| Crystal | Space group | System | Functional | Remark | Result |
|---|---|---|---|---|---|
| BaZnPF | No. 129 | free holes | r2SCAN+SOC | The undoped crystal's own electrons and holes change the coefficient by 10 μV/K or more up to 10¹⁸ per cm³ at 600 K and up to 10¹⁹ at 900 K, and the second set's often at heavier doping and lower temperature too. Those values hang on the gap, and on giving electrons and holes the same relaxation time. r2SCAN usually makes a gap too narrow. HSE06 gives these bands a gap of 1.19 eV | 900 K Seebeck coefficient when doped to 1e+18 carriers per cubic centimeter 9 uV/K; 900 K Seebeck coefficient when doped to 1e+19 carriers per cubic centimeter 456 uV/K; 900 K Seebeck coefficient when doped to 1e+20 carriers per cubic centimeter 304 uV/K; 900 K Seebeck coefficient when doped to 1e+21 carriers per cubic centimeter 108 uV/K |
| Mn3Al10 | P63/mmc | at 300 K | DFT-r2SCAN | metallic, and in good metals electrons carry most of the heat; the lattice part leaves out scattering by electrons, so may be too high | lattice thermal conductivity (k_L) 6.0 W/mK; lattice contribution to thermal conductivity in the isotopically pure limit 6.0 W/mK; lattice thermal conductivity κ_L for 100 nm grains 4.4 W/mK; thermal diffusivity α (lattice only) 2.4 mm²/s; volumetric specific heat at constant volume 2.47 MJ/(m³ K); anharmonic phonon linewidth as a percentage of phonon frequency (weighted by heat capacity) 0.83 |
| RuP3O9 | No. 2 | at T = 300 K | DFT-r2SCAN | - | third-order anharmonic force in classically sampled thermal configurations as a percent of the harmonic force 13; four-phonon share of heat-carrying phonon scattering in per cent 24; percentage contribution of tunneling to thermal conductivity 5 |
| RbAuO | I4/mmm | - | DFT-r2SCAN | - | ε_∞ 3.68; ε_ion 2.75; refractive index n 1.92; refractive index anisotropy (Δn) 0.249; reflectance in the transparent region below the gap 0.099; electronic polarizability 8.14 Å³ per formula unit |